Calculated properties

HSE06 on r2SCAN geometries gives a Ga atom (bonded to 4 O; 3.21 Å from the defect) at interstitial H (charge -1; as a hydroxyl; nearest metals Ga at 2.4 Å, In at 2.7 Å, Ga at 2.7 Å, In at 2.9 Å and Ga at 3.2 Å) in a-InGaZnO4 (cooling rate 3 K/ps) (remark: such values missed their lab check; a learned potential made the glass; it may ionize in a larger cell; metals trap two of the electrons, and in HSE06 such forms are almost never as stable as charge +1) a ⁷¹Ga NMR quadrupolar coupling parameter C_Q of 12.3 MHz.